1. hydroxylated (001) surface of anatase TiO2 with 4.7 terminal OH groups per nm², Ti atom (in C8H19O3Ti; bonded to 3 O, and to 2 O of the surface) of the adsorbed product of the step O-Ti(OtBu)3* + H2O → O-Ti(OH)(OtBu)2* + tBuOH (earlier: Ti(OtBu)4 binds at O-H and loses OtBu as tBuOH), adsorbed at an areal density of 0.78/nm²: r2SCAN on r2SCAN+rVV10 geometries (remark: the real surface's full reconstruction is left out; the product may have lower forms) Bader atomic charge q(Ti) in the electronic ground state 2.26 e, Bader charge of Ti with the core hole (hole charge included) 2.06 e, core-hole-induced increase in the adsorbate's Bader electron count (overestimates CT) 0.51